Compound, Symmetry, Theory, Density of electronic states g(E) within roughly 0.4 eV on either side of the Fermi level [states/eV per atom], Spin polarisation near the Fermi level [%], Maximum local spin moment [μ_B], "E_MCA (positive: easy axis, negative: easy plane) [meV per atom]", MAE density (easy axis if positive) [MJ/m³], Atomic orbital magnetic moment (most magnetic element) [μ_B], experimental value
L12 Pd₃Fe, Pm3̄m, DFT (PBEsol), 1.051, -51.48, 3.251, 0.000, 0.000, 0.074, "ordered moment 2.86 μB (Cu3Au type, for Fe)"